According to PET-OMat-S (machine-learned potential), orthorhombic Pd5CoFe4Mn2 (Pmm2, no. 25) (remark: not the ground state) has an E_f of -0.04 eV/atom.

According to r²SCAN+SOC, tetragonal Cu5Rh (P4/mmm, no. 123) (remark: doubtful: it includes the strain energy of another functional's geometry) has an E_f of 0.04 eV/atom.

According to r²SCAN+rVV10, orthorhombic Sn2In3Ni5 (Cmcm, no. 63) (remark: doubtful: it includes the strain energy of another functional's geometry) has an E_f of -0.22 eV/atom.

According to PBEsol, Al2Ge2O7 (Fd-3m) has an E_f of -2.09 eV/atom.

According to LDA, trigonal Ag2AuLa6 (P-3m1, no. 164) (remark: doubtful: it includes the strain energy of another functional's geometry) has an E_f of -0.21 eV/atom.

According to r2SCAN, tetragonal CoRuSc4 (I422, no. 97) has an E_f of -0.32 eV/atom.

According to r2SCAN, MgSc2Se4 (P-42m) has an E_f of -1.59 eV/atom.

At the HSE06 level, BaPb2PdO4 (I4/mmm) (remark: doubtful: it includes the strain energy of another functional's geometry) shows an E_f of -1.12 eV/atom.

At the rev-vdW-DF2 level, tetragonal PbFAt (P4/nmm, no. 129) shows an E_f of -1.58 eV/atom.

At the PBEsol level, CuSnSb2 (I-42d) shows an E_f of 0.11 eV/atom.

At the WC level, monoclinic Zn2CdMgTe4 (Pm, no. 6) (remark: doubtful: it includes the strain energy of another functional's geometry) shows an E_f of -0.40 eV/atom.

At the PBEsol level, hexagonal InAuHf (P-6m2, no. 187) shows an E_f of -0.34 eV/atom.

According to HSE06+D3(BJ), a sheet of rhombohedral TaSe2 (R-3m, no. 166) (1 layer) (remark: doubtful: it includes the strain energy of another functional's geometry) has an E_f of -0.70 eV/atom.

At the PET-MAD-S 1.6 (machine-learned potential) level, Cd5STe4 (C2/m) shows an E_f of -0.47 eV/atom.

According to mBEEF, orthorhombic Al2Ni10SeS3 (Amm2, no. 38) (remark: doubtful: it includes the strain energy of another functional's geometry) has an E_f of -0.47 eV/atom.

According to r2SCAN, tetragonal AgKSe (P4/nmm, no. 129) has an E_f of -0.80 eV/atom.